Computed values

ordered Ga0.25Al0.75As in P2/m, +2% biaxial strain in the (100) plane
functional: PBE
longest distance from As to its first shell of neighbours: 2.740 Å
strain normal to the (100) plane: -1.686 %

OsFeSb3As in Pm, +3% uniaxial strain along [010]
functional: PBEsol
longest distance from As to its first shell of neighbours: 2.778 Å
mean transverse strain: -0.561 %

ordered In0.5Al0.5P0.5As0.5 in Pmm2, -1.5% biaxial strain in the (001) plane
functional: PBE
longest distance from As to its first shell of neighbours: 2.620 Å
strain normal to the (001) plane: 1.524 %

ordered In0.75Al0.25Sb0.75As0.25 in Pm, +3.6% uniaxial strain along [010]
functional: PBE
longest distance from As to its first shell of neighbours: 2.735 Å
mean transverse strain: -1.017 %